Simulation summary

formula	system	method	remark	hop length d over the migration barrier [Å]	largest net host-atom displacement for the hop across the barrier [Å]	ETS − E(shallower site) for that single hop at coarser settings [eV]	ΔE‡ for that one hop from the deeper to the shallower site (coarser settings) [eV]
a-SiO2 with a low mass density	one NH3 molecule, at one cell's bottleneck, in a ring of 9 Si and 9 O atoms, centred 2.8 Å from the nearest atom of the undisturbed glass, closest contact H to O 2.33 Å	r2SCAN+rVV10	the glass is a bond-switching model; one of the path's saddles is unconfirmed, so the barrier may be too low; a lower path may be missing; the top is approximate, as no saddle converged	2.9	0.2	0.01	0.23